Calculated properties

AuCu5 (space group Pmmn, No. 59); PET-OMAD-S (machine-learned potential); formation energy per atom: -0.03 eV per atom
Pb4SnS5 (space group R-3m, No. 166); PET-MAD-S 1.6 (machine-learned potential); formation energy per atom: -0.65 eV per atom
In2Al2AsSb3 (space group Fmm2); r²SCAN; formation energy per atom: -0.29 eV per atom
PdNi3Si2 (space group P-6m2, No. 187); r²SCAN; formation energy per atom: -0.38 eV per atom
MgHgSe2 (space group R3m, No. 160); PET-MAD-S 1.6 (machine-learned potential); formation energy per atom: -0.85 eV per atom
Pd3Pb4 (space group C2/m, No. 12); MS-B86bl (remark: doubtful: it includes the strain energy of another functional's geometry); formation energy per atom: -0.24 eV per atom
Pt4Au2Ag3 (space group C2/m, No. 12); PBEsol; formation energy per atom: 0.04 eV per atom
Pt10FeNi (space group P2/m, No. 10); r2SCAN+rVV10 (remark: not the ground state; doubtful: it includes the strain energy of another functional's geometry); formation energy per atom: -0.06 eV per atom